We ran r²SCAN, harmonic on NaLaTe2 [R-3m, #166] (element: Na) and found that its lowest Γ-point optical phonon frequency (r2SCAN, negative if imaginary) is 87 cm-1, its r2SCAN wavenumber of the highest optical mode at Γ excluding the non-analytical term is 156 cm-1, its lowest r2SCAN vibrational frequency among modes that double the unit cell (negative for an imaginary mode) is 27 cm-1, its r2SCAN most negative phonon frequency (0 if no imaginary modes) is 0 cm-1, its phonon cutoff frequency from r2SCAN is 172 cm-1 and its average phonon frequency (r2SCAN) is 97 cm-1.
We ran r²SCAN+rVV10 on AgAsSe2 [Cc, #9] and found that its calculated energy band gap is 0.06 eV. In the lab, AgAsSe2 (rocksalt (B1), Fm-3m) shows a band gap of 0.9 eV.
We ran DFT-r2SCAN on AgBi2S3Cl [P21/m, #11] and found that its optical dielectric constant is 10.66.
When LiAs4O6Br [C2/m, #12] is calculated with r²SCAN+rVV10, the lowest optical phonon frequency at Γ is -161 cm-1 and the maximum phonon frequency ω_max at Γ (with NAC) is 802 cm-1.
When YRuP [P4/nmm, #129] is calculated with DFT-PBEsol, the ΔHf is -1.08 eV atom⁻¹.
When LiWN2 [P63/mmc, #194] is calculated with DFT-r2SCAN, the ΔHf is -0.69 eV atom⁻¹.
When ScPd5Be2 [I4/mmm] is calculated with isotropic Eliashberg theory in PBEsol, the superconducting Tc within the isotropic approximation to Eliashberg theory is 0.0 K.
When Mn3GeSeS3 [R3m, #160] is calculated with r²SCAN+rVV10, the max. atomic moment is 4.32 μB, the spontaneous magnetization is 0.00 T and the energy gain of the FM state over the most stable alternative spin configuration is -102 meV per magnetic atom.
We ran r²SCAN+rVV10 on Cs3AuCdH4 [I4/mcm, #140] and found that its mean atomic volume is 28.6 A^3/atom.
We ran r²SCAN+rVV10 on NaBaLaH6 [P3] and found that its net magnetization is 0.00 μB/atom.
We ran DFT-r2SCAN on LiZrSb [P63/mmc, #194] and found that its net magnetization is 0.30 μB/atom.
When Li2PdIn [F-43m] is calculated with linear response in PBEsol, the electron-phonon coupling strength is 0.37.